compound & symmetry & case & functional & density of states within about 0.2 eV of the Fermi energy [states/eV per atom] \\
\hline
Ba$_{3}$SnO & Pm$\bar{3}$m, cubic & at the lattice parameters of Sr$_{3}$SnO & EV93 & 0.117 \\